First-principles data

Compound; System; Functional; Remark; Result
amorphous InGaZnO4 with a low mass density of 5.24 g cm⁻³; "Zn atom (bonded to 4 O; to 3 O without the defect; 2.38 Å from the defect) at interstitial H (charge -1; as a hydroxyl; nearest metals Zn at 2.4 Å, Zn at 2.5 Å, Zn at 2.6 Å, In at 3.1 Å and Ga at 3.3 Å)"; LAK on r²SCAN geometries; "such values missed their lab check; a learned potential made the glass; metals trap two of the electrons, and in HSE06 such forms are almost never as stable as charge +1; includes a lasting rearrangement of the glass"; C_Q (e²qQ/h) of ⁶⁷Zn 14.9 MHz
amorphous In-Zn oxide (In:Zn = 1:2); "Zn atom (neighbours O at 1.86, 1.94, 1.98 and 2.23 Å; nearest metal Zn at 2.79 Å; 2.59 Å from the defect) at interstitial H (charge +1; as a hydroxyl; nearest metals Zn at 2.4 Å, Zn at 2.6 Å, Zn at 2.6 Å, In at 2.7 Å and Zn at 2.8 Å)"; HSE06 on r²SCAN geometries; "such values missed their lab check; a learned potential made the glass; the sign means little, as η is near 1"; "C_Q (e²qQ/h) of ⁶⁷Zn -34.9 MHz; asymmetry ηQ of the quadrupole coupling tensor 0.95"
amorphous indium gallium zinc oxide with an atomic ratio of In:Ga:Zn = 1:3:6; "Zn atom (bonded to 4 O; 3.66 Å from the defect) at interstitial H (charge +1; as a hydroxyl; nearest metals Zn at 2.4 Å, Zn at 2.5 Å, Zn at 2.7 Å, Ga at 2.9 Å and In at 2.9 Å)"; HSE06 on r²SCAN geometries; "such values missed their lab check; a learned potential made the glass"; C_Q (e²qQ/h) of ⁶⁷Zn 38.1 MHz
In-Zn-O in the amorphous phase (In:Zn at. ratio 1:5); "Zn atom (bonded to 4 O; 3.49 Å from the defect) at an O vacancy holding two H (charge 0; as two H on metals; the missing O was bonded to 3 In; nearest metals In at 2.0 Å, In at 2.3 Å, In at 2.8 Å, Zn at 3.5 Å and Zn at 3.6 Å)"; HSE06 on r²SCAN geometries; "such values missed their lab check; a learned potential made the glass"; C_Q (e²qQ/h) of ⁶⁷Zn -17.5 MHz
amorphous indium gallium zinc oxide with an atomic ratio of In:Ga:Zn = 5:1:6; "Zn atom (bonded to 5 O; 3.92 Å from the defect) at an O vacancy holding one H (charge +1; as H on metal; the missing O was bonded to 1 In, 1 Ga and 2 Zn; nearest metals Ga at 1.8 Å, Zn at 2.0 Å, In at 2.1 Å, Zn at 2.7 Å and Zn at 3.0 Å)"; HSE06 on r²SCAN geometries; "such values missed their lab check; a learned potential made the glass"; C_Q (e²qQ/h) of ⁶⁷Zn 21.9 MHz
amorphous In-Ga-Zn oxide (In:Ga:Zn = 1:1:4); "Zn atom (bonded to 3 O; 3.88 Å from the defect) at an O vacancy holding two H (charge 0; as two H on metals; the missing O was bonded to 1 In and 3 Zn; nearest metals Zn at 1.9 Å, Zn at 2.1 Å, Zn at 2.3 Å, In at 2.6 Å and Zn at 3.1 Å)"; HSE06 on r²SCAN geometries; "such values missed their lab check; a learned potential made the glass"; C_Q (e²qQ/h) of ⁶⁷Zn 45.2 MHz
amorphous indium gallium zinc oxide with an atomic ratio of In:Ga:Zn = 3:1:1; "Zn atom (neighbours O at 1.92, 1.98 and 2.00 Å; H at 1.68 Å; nearest metal In at 2.79 Å; 1.68 Å from the defect) at interstitial H (charge -1; as H on metal; nearest metals Zn at 1.7 Å, In at 1.9 Å, Zn at 2.5 Å, Ga at 3.0 Å and In at 3.1 Å)"; HSE06 on r²SCAN geometries; "such values missed their lab check; a learned potential made the glass; usually not the lowest form at this charge; the sign means little, as η is near 1"; "C_Q (e²qQ/h) of ⁶⁷Zn -12.6 MHz; asymmetry ηQ of the quadrupole coupling tensor 0.99"
amorphous indium gallium zinc oxide with an atomic ratio of In:Ga:Zn = 1:1:2; "Zn atom (bonded to 3 O and 1 H; to 4 O without the defect; 1.71 Å from the defect) at an O vacancy holding one H (charge -1; as H on metal; the missing O was bonded to 1 Ga and 2 Zn; nearest metals Ga at 1.8 Å, Zn at 2.0 Å, Zn at 2.6 Å, Zn at 3.2 Å and Zn at 3.7 Å)"; HSE06 on r²SCAN geometries; "such values missed their lab check; a learned potential made the glass; it may ionize in a larger cell; metals trap two of the electrons, and in HSE06 such forms are almost never as stable as charge +1; includes a lasting rearrangement of the glass"; C_Q (e²qQ/h) of ⁶⁷Zn -23.2 MHz
amorphous indium gallium zinc oxide with an atomic ratio of In:Ga:Zn = 3:1:2; "Zn atom (bonded to 4 O; 3.39 Å from the defect) at an O vacancy holding two H (charge +2; as one H on metal and a hydroxyl; the missing O was bonded to 2 In and 1 Ga; nearest metals In at 2.1 Å, In at 2.4 Å, Ga at 2.4 Å, Ga at 3.2 Å and Zn at 3.5 Å)"; LAK on r²SCAN geometries; "such values missed their lab check; a learned potential made the glass; the sign means little, as η is near 1"; C_Q (e²qQ/h) of ⁶⁷Zn -27.1 MHz
amorphous indium gallium zinc oxide with an atomic ratio of In:Ga:Zn = 2:3:1; "Zn atom (bonded to 4 O; 3.48 Å from the defect) at an O vacancy (charge +2; the missing O was bonded to 1 In, 1 Ga and 1 Zn; nearest metals In at 2.8 Å, Zn at 2.9 Å, Ga at 3.1 Å, In at 3.3 Å and Ga at 3.5 Å)"; HSE06 on r²SCAN geometries; "such values missed their lab check; a learned potential made the glass; includes a lasting rearrangement of the glass"; C_Q (e²qQ/h) of ⁶⁷Zn 21.0 MHz
amorphous indium gallium zinc oxide with an atomic ratio of In:Ga:Zn = 2:2:1; "Zn atom (bonded to 4 O; 3.87 Å from the defect) at interstitial H (charge +1; as a hydroxyl; nearest metals Ga at 2.3 Å, Ga at 2.5 Å, Ga at 2.6 Å, In at 2.7 Å and In at 3.5 Å)"; r2SCAN; "such values missed their lab check; a learned potential made the glass; includes a lasting rearrangement of the glass"; "C_Q (e²qQ/h) of ⁶⁷Zn 26.8 MHz; asymmetry ηQ of the quadrupole coupling tensor 0.18"
Ga-Zn-O in the amorphous phase (Ga:Zn at. ratio 1:1); "Zn atom (neighbours O at 1.95, 2.07, 2.28 and 2.48 Å; H at 1.59 Å; nearest metal Zn at 3.13 Å; 1.59 Å from the defect) at interstitial H (charge -1; as H on metal; nearest metals Zn at 1.6 Å, Ga at 2.6 Å, Zn at 2.6 Å, Zn at 3.0 Å and Ga at 3.1 Å)"; HSE06 on r²SCAN geometries; "such values missed their lab check; a learned potential made the glass; usually not the lowest form at this charge"; "C_Q (e²qQ/h) of ⁶⁷Zn 25.4 MHz; asymmetry ηQ of the quadrupole coupling tensor 0.77"
In-Zn-O in the amorphous phase (In:Zn at. ratio 1:3); "Zn atom (bonded to 4 O; 3.46 Å from the defect) (the lower in coupling of 2 such) at an O vacancy holding one H (charge +1; as H on metal; the missing O was bonded to 2 In and 1 Zn; nearest metals Zn at 1.8 Å, In at 2.1 Å, Zn at 2.7 Å, In at 2.7 Å and Zn at 2.9 Å)"; LAK on r²SCAN geometries; "such values missed their lab check; a learned potential made the glass; includes a lasting rearrangement of the glass"; C_Q (e²qQ/h) of ⁶⁷Zn -14.1 MHz
amorphous indium gallium zinc oxide with an atomic ratio of In:Ga:Zn = 4:2:3; Zn atom (bonded to 4 O at 1.92 to 2.04 Å), defect-free, quenched sample 1; LAK on r²SCAN geometries; "such values missed their lab check; a learned potential made the glass"; C_Q (e²qQ/h) of ⁶⁷Zn 17.2 MHz
amorphous In-Ga-Zn oxide (In:Ga:Zn = 2:1:1); "Zn atom (bonded to 5 O; 3.12 Å from the defect) at an O vacancy (charge +2; the missing O was bonded to 2 In and 2 Ga; nearest metals In at 2.2 Å, In at 2.5 Å, Ga at 2.5 Å, Ga at 2.6 Å and In at 3.0 Å)"; HSE06 on r²SCAN geometries; "such values missed their lab check; a learned potential made the glass; includes a lasting rearrangement of the glass"; C_Q (e²qQ/h) of ⁶⁷Zn -19.9 MHz
amorphous Ga-Zn oxide (Ga:Zn = 1:5); Zn atom (bonded to 3 O at 1.84 to 1.92 Å), defect-free, quenched sample 2; HSE06 on r²SCAN geometries; "such values missed their lab check; a learned potential made the glass"; C_Q (e²qQ/h) of ⁶⁷Zn 52.7 MHz
amorphous indium gallium zinc oxide with an atomic ratio of In:Ga:Zn = 2:1:2; "Zn atom (bonded to 4 O; 3.41 Å from the defect) at an O vacancy holding two H (charge 0; as two H on metals; the missing O was bonded to 3 In and 1 Ga; nearest metals Ga at 1.9 Å, In at 2.3 Å, In at 2.6 Å, In at 2.6 Å and Ga at 3.3 Å)"; r2SCAN; "such values missed their lab check; a learned potential made the glass"; "C_Q (e²qQ/h) of ⁶⁷Zn 21.7 MHz; asymmetry ηQ of the quadrupole coupling tensor 0.05"
Ga-Zn-O in the amorphous phase (Ga:Zn at. ratio 1:2); Zn atom (bonded to 4 O at 1.95 to 2.15 Å), defect-free, quenched sample 1; r²SCAN with semicore states; "such values missed their lab check; a learned potential made the glass"; C_Q (e²qQ/h) of ⁶⁷Zn 24.8 MHz
amorphous indium gallium zinc oxide with an atomic ratio of In:Ga:Zn = 1:3:2; Zn atom (bonded to 4 O at 1.88 to 2.09 Å), defect-free, quenched sample 2; LAK on r²SCAN geometries; "such values missed their lab check; a learned potential made the glass; the sign means little, as η is near 1"; C_Q (e²qQ/h) of ⁶⁷Zn 24.0 MHz
In-Zn-O in the amorphous phase (In:Zn at. ratio 2:1); "Zn atom (bonded to 5 O; 2.50 Å from the defect) at interstitial H (charge -1; as a hydroxyl; nearest metals Zn at 2.3 Å, Zn at 2.5 Å, In at 2.7 Å, In at 2.9 Å and In at 2.9 Å)"; HSE06 on r²SCAN geometries; "such values missed their lab check; a learned potential made the glass; it may ionize in a larger cell; metals trap two of the electrons, and in HSE06 such forms are almost never as stable as charge +1; includes a lasting rearrangement of the glass"; C_Q (e²qQ/h) of ⁶⁷Zn 16.1 MHz
In-Zn-O in the amorphous phase (In:Zn at. ratio 1:1); "Zn atom (bonded to 4 O; 2.76 Å from the defect) at interstitial H (charge -1; as H on metal; nearest metals In at 2.0 Å, In at 2.0 Å, Zn at 2.8 Å, In at 2.9 Å and In at 3.8 Å)"; r2SCAN; "such values missed their lab check; a learned potential made the glass; usually not the lowest form at this charge"; "C_Q (e²qQ/h) of ⁶⁷Zn -20.1 MHz; asymmetry ηQ of the quadrupole coupling tensor 0.23"
amorphous indium gallium zinc oxide with an atomic ratio of In:Ga:Zn = 4:1:1; "Zn atom (bonded to 4 O; 2.82 Å from the defect) at an O vacancy (charge +2; the missing O was bonded to 3 In and 1 Ga; nearest metals Ga at 2.1 Å, In at 2.5 Å, In at 2.5 Å, In at 2.6 Å and Zn at 2.8 Å)"; r2SCAN; "such values missed their lab check; a learned potential made the glass"; "C_Q (e²qQ/h) of ⁶⁷Zn 28.8 MHz; asymmetry ηQ of the quadrupole coupling tensor 0.60"
amorphous In-Ga-Zn oxide (In:Ga:Zn = 2:1:3); Zn atom (bonded to 4 O at 1.96 to 2.05 Å) (the lower in coupling of 2 such), defect-free, quenched sample 2; LAK on r²SCAN geometries; "such values missed their lab check; a learned potential made the glass"; C_Q (e²qQ/h) of ⁶⁷Zn -19.1 MHz
amorphous In-Ga-Zn oxide (In:Ga:Zn = 1:2:1); "Zn atom (bonded to 4 O; to 5 O without the defect; 2.58 Å from the defect) at an O vacancy holding one H (charge -1; as H on metal; the missing O was bonded to 1 In, 2 Ga and 1 Zn; nearest metals Ga at 1.6 Å, In at 1.8 Å, Ga at 2.1 Å, Zn at 2.6 Å and Zn at 3.6 Å)"; r2SCAN; "such values missed their lab check; a learned potential made the glass; metals trap two of the electrons, and in HSE06 such forms are almost never as stable as charge +1"; "C_Q (e²qQ/h) of ⁶⁷Zn 24.7 MHz; asymmetry ηQ of the quadrupole coupling tensor 0.30"